compound; symmetry; theory; spin Hall conductivity σ_SH from the HSE06 hybrid functional [ħ/e S/cm]; unconventional spin Hall conductivity (HSE06, spin polarisation along the spin flow) [ħ/e S/cm]
zinc-blende GaBi; F-43m; HSE06, intrinsic part, bands filled at 300 K; -5; 0
zinc-blende mercury selenide; -; HSE06, intrinsic part, bands filled at 300 K; -6; 0
PdNb2; Fmmm; HSE06, intrinsic part, bands filled at 300 K; -103; 145